Simulation summary

Calculations on the band of the bend of OH bonded to Si (mixed with the Si-O stretch of OH bonded to Si; motion of the slab's own bonds; 2 modes per cell) at the reacting site before the step Mo(CO)6 → Mo(CO)5* + CO on hydroxylated α-cristobalite SiO2(101) (single silanols, 4.9 OH/nm²) (cell area 1.6 nm²) with rev-vdW-DF2 (remark: such values missed their lab check in r2SCAN+rVV10) yield an intensity-weighted band center in the harmonic approximation of 975 cm-1.